DD-PBE0 on HSE06 geometries predicts that Zn at a substitutional site (ZnC) in C (Fd-3m, No. 227) (charge 0, spin 1, about C2v symmetry, nucleus: C with 4 C at 1.53 to 1.55 Å, 4.53 Å from the atom with the most spin, mean of 4 alike) has a ¹³C Fermi contact term a of 5.41 MHz, a b(¹³C) (where A∥ = a + 2b) of 1.17 MHz and a site spin magnetisation (Voronoi-cell integration) of 0.016 electrons. PBEsol on HSE06 geometries predicts that vanadium replacing Si complexed with Be replacing Si in 4H-SiC (4H polytype, charge 0, spin 1/2, on the hexagonal site of Si and the quasi-cubic site of Si, about C1 symmetry, nucleus: C with 1 Be at 1.82 Å and 3 Si at 1.85 to 1.87 Å, 3.19 Å from the atom with the most spin) has a ¹³C Fermi contact term a of 11.2 MHz, a b(¹³C) (where A∥ = a + 2b) of 8.93 MHz and a site spin magnetisation (Voronoi-cell integration) of 0.085 electrons.